Calculated properties

ordered W₀.₂₅Mo₀.₇₅SeTe (P6̄m2), bismuth atom occupying a selenium lattice site (Bi_Se) (site 2 of 2), Bi doping level: 25% / rev-vdW-DF2 / unit-cell parameter a: 3.433 Å / length of lattice vector c: 27.58 Å / mean dopant-site bond length (CN = 3): 2.957 Å / ΔV_atom/V_atom: 2.714 %
Co₄NbTi (F4̄3m), vanadium atom occupying a niobium lattice site, site fraction 1/4 / DFT (PBEsol) / unit-cell parameter a: 6.585 Å / mean dopant-site bond length (CN = 16): 2.730 Å / ΔV_atom/V_atom: -1.161 %
AlAsAuBr (Cc) / DFT (PBEsol) / unit-cell parameter a: 9.513 Å / lattice constant b: 9.120 Å / length of lattice vector c: 6.441 Å
wurtzite AsIn / DFT (PBEsol) / unit-cell parameter a: 4.298 Å / length of lattice vector c: 7.064 Å / volumetric mass density: 5.576 g cm⁻³ / average nearest-neighbor distance: 2.636 Å / average bond length from As to its 4 closest atoms: 2.638 Å; vs expt.: a = 4.274 Å (wurtzite); AsIn (F-43m): density 5.61 g/cm³
As₂Nb (I4/mmm), titanium atom occupying a niobium lattice site (Ti_Nb), Ti doping level: 11.1% / DFT (PBE) / unit-cell parameter a: 3.439 Å / length of lattice vector c: 8.564 Å / mean dopant-site bond length (CN = 10): 2.807 Å / ΔV_atom/V_atom: -0.458 %
CuPt-ordered GaP₀.₅As₀.₅ (R3m) / DFT (PBE) / unit-cell parameter a: 3.977 Å / length of lattice vector c: 19.76 Å
SiSn (R-3m), Al substituting for Sn, 12.5% Al / DFT (PBEsol) / unit-cell parameter a: 4.097 Å / length of lattice vector c: 21.32 Å / mean dopant-site bond length (CN = 4): 2.556 Å / ΔV_atom/V_atom: -3.269 %
Ag₅HgSn₂ (Pm), lead atom occupying a silver lattice site (Pb_Ag) (site 5 of 5), Pb doping level: 10% / r2SCAN meta-GGA / unit-cell parameter a: 5.931 Å / lattice constant b: 4.838 Å / length of lattice vector c: 5.879 Å / mean dopant-site bond length (CN = 12): 3.229 Å / ΔV_atom/V_atom: 6.936 %